compound, space group, system, functional, result
rutile SnO2, P42/mnm, N on O's site next to interstitial H, HSE06 hybrid DFT, metastable (4+/3+) transition level above the valence band 0.48 eV; metastable (4+/3+) transition level below the conduction band 2.36 eV; metastable (3+/2+) triple donor level above the valence band 0.24 eV; metastable (3+/2+) triple donor level below the conduction band 2.60 eV
BaPr2Sc2O7, "P4_2/mnm, no. 136", "V_Sc, in the growth regime where the defect forms most readily", r²SCAN with HSE06 band edges, E_form at the VBM (q = +3) 3.15 eV; E_form at the VBM (q = +2) 3.24 eV; E_form at the VBM (q = +1) 4.07 eV; E_form at the VBM (q = 0) 5.54 eV; E_form at the VBM (q = -1) 6.85 eV; E_form at the VBM (q = -2) 7.97 eV
CoPt, "Pmma, no. 51", "(101) face, top layer Co, then Pt", r2SCAN meta-GGA, local magnetic moment of the topmost Co atoms 2.21 μB; local magnetic moment of the topmost Pt atoms 0.44 μB
BaPdSb, "P-6m2, no. 187", "(10-11) face, top layer Pd, then Ba and, on the other side, top layer Sb, then Ba", r²SCAN+rVV10, "average surface energy 0.80 J/m^2; average of the principal surface stresses (mean of both faces, tension positive) 0.4 N/m"
CaPtP, "Pmc2_1, no. 26", "(010) face, top layer P, then Ca", r2SCAN meta-GGA, surface energy 1.38 J/m^2
anti-Th3P4-type La4Sb3, -, "(211) face, top layer La, then La and Sb and, on the other side, top layer La, then Sb", r²SCAN+rVV10, "average surface energy 1.03 J/m^2; average of the principal surface stresses (mean of both faces, tension positive) 0.4 N/m"
Ba2MnIr3O12, "R-3m, no. 166", "(11-20) face, top layer a half layer of O, then a half layer of Ir, a half layer of O and Ba2MnIrO4", r2SCAN meta-GGA, E_vac − EF 5.52 eV
ordered Hf0.5Zr0.5O2, "Cmmm, no. 65", Ta_Zr, DD-RSH-CAM, ZPL position for hole capture by a center of charge 0 5.00 eV; reorganisation energy λ for hole capture by a centre of charge 0 1.28 eV; mean phonon energy ħω for hole capture at q = 0 82 meV; lower bound on the Huang–Rhys factor S for hole capture in charge state 0 15.6; classical nonradiative hole-trapping barrier (defect charge 0 before capture) 2.72 eV; luminescence band maximum for radiative capture of a hole by the defect with charge 0 3.72 eV